## AuAgCuIn3 (space group C2/m)
DFT (PBEsol) results
volume: 19.4 Å³ per atom